Calculated properties

crystal; symmetry; case; functional; remark; result
clean In0.5Ga0.5As(110) surface; -; O atom (bonded to H and C) of intact adsorbed acetic acid, at a coverage of 0.69/nm²; r²SCAN+rVV10; the alloy is an ordered stand-in; "r(O-H) 1.00 Å; r(O-C) 1.31 Å; Δz above the uppermost heavy atom of the adsorbate-free surface 2.3 Å"
ordered Mg0.25Zn0.75Se; No. 215; Sb(Zn), ordered alloy; r²SCAN with HSE06 band edges; such peaks were too low in GaN; PL peak position for radiative hole capture by the 0 charge state 1.20 eV
adsorbed F2 on rutile TiO2(110) after chlorination to 2.6 terminal plus 2.6 bridging Cl per nm²; -; non-dissociative adsorption, θ = 0.87 nm⁻²; rev-vdW-DF2//r²SCAN+rVV10; "not checked against measurements; depends on the slab's thickness; at best metastable, as a reacted form is lower in r2SCAN+rVV10"; adsorbate binding energy Eb (more negative = stronger binding) -0.27 eV
HfO2; No. 29; La(Hf)-N(O) pair, charge state 0, 4-fold coordinated O site, C1 symmetry; r²SCAN; the structure may be metastable in r2SCAN; "nitrogen–oxygen bond distance in the defect center 1.532 Å; net spin magnetic moment 0 μ_B"
aqueous etch step in which water breaks the Si-O bond of the Al-silicate cluster SiF3-OAl(OH)2(H2O) with the aid of H3PO4; -; 3 extra explicit H2O, [etchant] = 1 M, associative alternative to the lowest pathway found; ωB97M-V/SMD//B3LYP-D4; "this method missed its lab check; the metal has fewer neighbors than in many solids, so may react far more easily than its film; the metal may hold too few waters; forms with a further bridge, which can be much lower, were left out"; activation free energy at 25 °C (largest rise from the reactants or any earlier minimum) 51.6 kJ/mol
hexagonal GaN; -; Sc(Ga)-N(i) pair, charge -1, C1 symmetry, local vibrational mode: the highest of 5, an asymmetric N-N-Ga stretch; r²SCAN; the structure may be metastable in r2SCAN; "ν_harm 1098 cm^-1; ν̃_harm (¹⁴N → ¹⁵N at the defect's N) 1074 cm^-1; vibrational frequency in the harmonic approximation with an N at 1.45 Å from the defect's N labeled as ¹⁵N rather than ¹⁴N 1087 cm^-1"
gas-phase ligand-exchange reaction BBr3 + Al(C2H5)3 → BBr2CH2CH3 + Al(C2H5)2Br; -; -; PW6B95-D3(BJ)//ωB97X-D3(BJ); not checked against measurements; enthalpic barrier at 298 K from infinitely separated reactants along the singlet reaction path -10.6 kJ/mol
V_O with two trapped H atoms in a-InGaZnO4 quenched at 3 K/ps; -; avg. over sites; DD-PBE0 + transition-state theory with r²SCAN prefactors; "a learned potential made the glass; not checked against measurements; in r2SCAN it would probably ionise first at some sites"; "log10 rate constant (s⁻¹) for the lowest-barrier formation of H2 from two metal-bound H, q = 0, T = 100 °C -3.9; log10 rate constant (s⁻¹) for the lowest-barrier formation of H2 from two metal-bound H, q = 0, T = 250 °C 1.0"